Task: estimate the r²SCAN result for the (100) surface of CoNi2Cu (I4/mmm) (7.0 Å film).
Answer: work function 4.70 eV

Q: What does PBEsol give for a (001) slab of Ir$_6$Ti$_5$Zn (Immm, #71) (18.5 Å film)?
A: The work function is 4.63 eV.

Task: estimate the HSE06 result for a film, in (100) orientation, of Sc$_7$Y$_3$ (about 8 Å thick ({110} on the underlying cubic axes), with Hf for the outermost Sc).
Answer: work function 3.16 eV

Task: estimate the AM05 result for the (101) surface of Ta5Rh4Pt (P4/mmm) (11.2 Å film).
Answer: work function 3.78 eV

Task: estimate the PBEsol result for a (010) slab of NiPd$_2$Te$_6$ (C2/m, #12) (6.0 Å film).
Answer: work function 4.73 eV

Q: What does r²SCAN give for a (001) slab of AgCr$_2$S$_4$ (C2/m, #12) (5.3 Å film)?
A: The work function is 5.49 eV.

Task: estimate the PBEsol result for a (100) slab of CHf$_5$N$_4$ (C2/m, #12) (4.6 Å film).
Answer: work function 4.22 eV

Task: estimate the HSE06 result for the (100) surface of CaRh2Si2 (I4/mmm) (8.1 Å film).
Answer: work function 4.16 eV

Q: What does HSE06 give for a (11$\bar{2}$0) slab of Be$_2$Zr (P6/mmm, #191) (9.5 Å film)?
A: The work function is 3.95 eV.

Q: What does BEEF-vdW give for the (110) surface of ErAu4 (I4/m) (4.7 Å film)?
A: The work function is 5.11 eV.

Task: estimate the r²SCAN result for a (101) slab of Pd$_4$Si (P4/nbm, #125) (9.1 Å film).
Answer: work function 4.74 eV

Q: What does LDA give for a (100) slab of GaNi$_2$Pt (I$\bar{4}$m2, #119) (3.7 Å film)?
A: The work function is 5.24 eV.